First-principles data

YGeTaO6 (space group P312) by GGA-PBEsol => elastic stiffness c33 194.9 GPa, elastic stiffness c44 78.49 GPa, median ħω of optical transitions 8.459 eV, Poisson's ratio (Hill) 0.304, speed of sound (longitudinal, polycrystalline) 6.306 km s⁻¹, polycrystalline transverse sound velocity 3.346 km s⁻¹
MgCdSe₂ (space group I-42d, tetragonal) by HSE => elastic stiffness c33 63.80 GPa, elastic stiffness c44 24.38 GPa, Poisson's ratio (Hill) 0.347, speed of sound (longitudinal, polycrystalline) 4.039 km s⁻¹, polycrystalline transverse sound velocity 1.952 km s⁻¹, θ_D from elastic constants 216.3 K
AlPd₆Te (space group P4/mmm, tetragonal), on the lattice of ScPd6Te by GGA-PBEsol => elastic stiffness c33 184.0 GPa, elastic stiffness c44 49.92 GPa, Poisson's ratio (Hill) 0.363, speed of sound (longitudinal, polycrystalline) 4.419 km s⁻¹, polycrystalline transverse sound velocity 2.047 km s⁻¹, θ_D from elastic constants 273.9 K
BaSrMgH6 (space group P3m1) by N12 => elastic stiffness c33 82.32 GPa, elastic stiffness c44 36.04 GPa, Poisson's ratio (Hill) 0.173, speed of sound (longitudinal, polycrystalline) 4.949 km s⁻¹, polycrystalline transverse sound velocity 3.112 km s⁻¹, θ_D from elastic constants 438.3 K
Rh₃CuAl₄ (space group P4/mmm, tetragonal) by r²SCAN => elastic stiffness c33 280.6 GPa, elastic stiffness c44 122.1 GPa, Poisson's ratio (Hill) 0.268, speed of sound (longitudinal, polycrystalline) 6.606 km s⁻¹, polycrystalline transverse sound velocity 3.717 km s⁻¹, θ_D from elastic constants 521.8 K
Mg₂CdHgSe₄ (space group I-42m, tetragonal) by LDA => elastic stiffness c33 59.37 GPa, elastic stiffness c44 19.54 GPa, Poisson's ratio (Hill) 0.386, speed of sound (longitudinal, polycrystalline) 3.711 km s⁻¹, polycrystalline transverse sound velocity 1.600 km s⁻¹, θ_D from elastic constants 179.9 K
Ga4SbAs3 (space group P63mc), on the lattice of Ga4SbP3 by r²SCAN => elastic stiffness c33 196.1 GPa, elastic stiffness c44 35.94 GPa, Poisson's ratio (Hill) 0.300, speed of sound (longitudinal, polycrystalline) 5.202 km s⁻¹, polycrystalline transverse sound velocity 2.780 km s⁻¹, θ_D from elastic constants 329.0 K
CsK₅Sb₂ (space group P3m1, trigonal) by GGA-PBEsol => elastic stiffness c33 25.37 GPa, elastic stiffness c44 4.50 GPa, Poisson's ratio (Hill) 0.292, speed of sound (longitudinal, polycrystalline) 2.740 km s⁻¹, polycrystalline transverse sound velocity 1.486 km s⁻¹, θ_D from elastic constants 140.1 K